Computed values

- hydroxylated alpha-phase Al2O3 (0001) with 15.3 × 10¹⁴ bridging OH groups per cm², Si atom (in a molecule with no bond to the surface; bonded to N and 3 C; one of 2 alike) of intact adsorbed SiMe3(NHSiMe3), 0.73 nm⁻² coverage: r²SCAN+rVV10 d_Si-N 1.74 Å, shortest Si–C bond length 1.87 Å, largest bond length d(Si–C) 1.88 Å, height h above the top non-H atom of the adsorbate-free slab 3.7 Å
- wurtzite aluminum nitride (space group P63mc, no. 186), v(Al)–Si(Al), C1-symmetric defect with net charge -2: PBEsol at r²SCAN's lattice length of the shortest Si–N bond at the defect center 1.685 Å